Formula & Space group & Theory & Remark & Total magnetic moment per atom [μB/atom] \\
\hline
tetragonal Sn$_{5}$SbTe$_{4}$ & I4/mmm, tetragonal & optB86b-vdW & - & 0.00 \\
monoclinic Mn$_{4}$Al$_{3}$ & C2/m, monoclinic & DFT-r2SCAN & - & 0.00 \\
Lu3InS6 & Cmc21 & r2SCAN+rVV10 & - & 0.00 \\
Fe6Co & R-3m & DFT-r2SCAN & - & 2.50 \\
trigonal Sc$_{3}$SbTe$_{2}$ & P$\bar{3}$m1, trigonal & r2SCAN+rVV10 & - & 0.00 \\
orthorhombic InAlO$_{2}$ & Ima2, orthorhombic & r2SCAN+rVV10 & - & 0.00 \\
monoclinic Hf$_{4}$N$_{3}$ & C2/m, monoclinic & DFT-r2SCAN & - & 0.00 \\
monoclinic TaVSi$_{4}$ & P2, monoclinic & DFT-r2SCAN & - & 0.00 \\
monoclinic Ge$_{2}$MoO$_{6}$ & C2/c, monoclinic & r2SCAN+U+rVV10 & the magnetic order is undecided & 0.22 \\
Ba3Si2B6O16 & P-1 & r2SCAN+rVV10 & - & 0.00 \\
trigonal YTiSbO$_{6}$ & P312, trigonal & r2SCANh & - & 0.00 \\
orthorhombic YGaN$_{2}$ & Pmma, orthorhombic & DFT-r2SCAN & - & 0.00 \\
trigonal MnFe$_{5}$Ge$_{3}$ & P$\bar{3}$1m, trigonal & DFT-r2SCAN & the magnetic order is undecided & 1.25 \\
BiSnO2Cl & I4mm & HSE06+D3 & - & 0.00 \\
hexagonal TbCd$_{3}$ & P6$_{3}$/mmc, hexagonal & DFT-r2SCAN & 4f moments left out & 0.00 \\
hexagonal Ho$_{2}$Ga$_{3}$Si & P6/mmm, hexagonal & DFT-r2SCAN & 4f moments left out & 0.00 \\
cubic Sr$_{3}$CaO$_{4}$ & Pm$\bar{3}$m, cubic & DFT-HSE06 & - & 0.00 \\
trigonal NaNiIO$_{6}$ & P312, trigonal & r2SCAN+U+rVV10 & - & 0.00 \\
cubic Er$_{3}$Au$_{3}$Sb$_{4}$ & I$\bar{4}$3d, cubic & r2SCAN+rVV10 & 4f moments left out & 0.00 \\
rhombohedral K$_{4}$CdAs$_{2}$ & R$\bar{3}$m, rhombohedral & HSE06+D3 & - & 0.00 \\
rhombohedral LaMg$_{2}$Ni$_{9}$ & R$\bar{3}$m, rhombohedral & DFT-r2SCAN & - & 0.27 \\
Zr3TiO8 & I-42m & DFT-r2SCAN & - & 0.00 \\
tetragonal TlCu$_{2}$Se$_{2}$ & I4/mmm, tetragonal & r2SCAN+rVV10 & - & 0.00 \\
rhombohedral Sc$_{3}$Ti$_{5}$N$_{8}$ & R$\bar{3}$m, rhombohedral & DFT-r2SCAN & - & 0.00 \\